First-principles data

a-HfO2 functionalized with OH at 6.7 groups/nm², surface Hf atom (bonded to 6 O, and to O of the adsorbate; 3.1 Å below the adsorbate-free surface's top heavy atom) beside the adsorbed product of the step O-H* + AlMe2(OiPr) → O-AlMe(OiPr)* + CH4, adsorbed at a surface density of 0.84 × 10¹⁴ per cm² by r2SCAN ΔSCF on r2SCAN+rVV10 geometries (remark: its lab check passed, but had no case like this; one small patch, and a learned potential made the glass; its calibration, in a metal, may not carry over; the product may have lower forms; less sure for a transition metal in a compound) -> Hf 4f7/2 core-level binding energy (CLBE, from the surface's pre-adsorption vacuum level, aligned to one measured peak) 21.09 eV
HI* → H* + I* on C6H6-precovered Mo(110) (1.7 C6H6/nm²), 1.75 nm² of surface per periodic cell by r2SCAN+rVV10//rev-vdW-DF2 (remark: not checked against measurements) -> surface reaction energy ΔE, each adsorbate in its own cell -2.75 eV